a mean-field microkinetic model on RPBE//rev-vdW-DF2 (worse than guessing on published processes) run on thermal ALD of Rh on Rh(211) from RhCp(CO)2, then H2, doses: 10 Pa for 2 s then 100 Pa for 10 s, with 5 s purges (remark: this model missed its lab check; every site acts as a step edge in the model; the precursor already loosens a ligand as it lands; the model has no sink for the precursor's carbon, so any that stays limits growth; no growth of Rh; that may be false, as this functional puts deposition too far uphill) finished: net areal density of Rh atoms added per cycle at 100 °C = 0.045 atoms/nm²